Computed values

N dangling bond (backed by three Ga) with added H near the interface of Al2SiO5 on GaN(0001), 1.2 Å deep in GaN, interface 2, N-face (000-1) GaN/Al2SiO5 by HISS (remark: one site in one model; a lower structure may be missing; the same calculation in HSE06 missed its lab check) => transition level above valence band of GaN (+2/+1) 0.36 eV, transition level above valence band of GaN (+1/0) 1.36 eV
an O vacancy near the interface of Al2O3 on GaN(0001), 0.8 Å into the amorphous Al2O3 from interface 1, the Ga face, (0001), of GaN against Al2O3 by HSE06 (remark: one site in one model; a metastable level; this method missed its lab check) => transition level above valence band of GaN (+1/0) 1.82 eV
interstitial H near the interface of SiO2 on the polar faces of GaN, 5.0 Å into the GaN from interface 1, the Ga face, (0001), of GaN against SiO2, bonded to 1 N at charge +1, bonded to 3 Ga at charge -1 by r²SCAN (remark: one site in one model; a metastable level in HSE06; the same calculation in HSE06 missed its lab check) => transition level above valence band of GaN (0/-1) 1.38 eV
an N vacancy with added H near the interface of pseudomorphic Al0.25Ga0.75N on GaN(0001), 1.6 Å into the GaN from interface 1, the Ga face, (0001), of GaN against Al0.25Ga0.75N by HISS (remark: one site in one model; a metastable level in HSE06; the passivant doesn't stay bonded at the defect; its depth differs with its charge; the same calculation in HSE06 missed its lab check) => transition level above valence band of GaN (+2/+1) 3.01 eV
interstitial H near the interface of Si3N4 on the polar faces of GaN, 0.2 Å into the amorphous Si3N4 from interface 2, the N face, (000-1), of GaN against Si3N4, bonded to 1 N at charge +1, bonded to 1 N at charge -1 by HSE06 (remark: one site in one model; the H stays a proton, with its electrons on the stack's own atoms; its depth differs with its charge; this method missed its lab check) => transition level above valence band of GaN (+1/-1) 2.85 eV, transition level below conduction band of GaN (+1/-1) 0.36 eV, transition level above valence band of amorphous Si3N4 (+1/-1) 2.56 eV, transition level below conduction band of amorphous Si3N4 (+1/-1) 1.89 eV
H interstitial near the interface of fully strained Al0.5Ga0.5N on GaN(0001), site in GaN, distance to interface 1 = 5.3 Å, GaN(0001) of Ga polarity next to Al0.5Ga0.5N, q = +1: bound to 1 N, q = -1: bound to 3 Ga by r²SCAN (remark: one site in one model; a metastable level in HSE06; the same calculation in HSE06 missed its lab check) => transition level above valence band of GaN (0/-1) 1.49 eV